Calculated properties

HSE06 run on Na2Li3SbO5 [Cm] finished: excess enthalpy over a mechanical mixture of C2/m Li5SbO5 and C2/m Na5SbO5 = 60.99 meV atom⁻¹